Calculated properties

With PBEsol, we obtain for a (110)-oriented film of ScNaCs$_2$H$_6$ (thickness ≈ 9 Å, Br substituted for the outermost H) a height difference Δz between the highest and lowest atoms of 10.48 Å and a d$_{NN}$ between a substituted site and the rest of the film of 2.506 Å. Calculations on a neutral selenium-on-tin antisite defect in a sheet of Sn$_2$ZrSe$_6$ (36 atoms/cell) with HSE06 yield a height difference Δz between the highest and lowest atoms of 3.132 Å, a mean radial displacement of the defect's first coordination shell (positive outward) of -0.072 Å and a maximum host-atom displacement of 0.075 Å.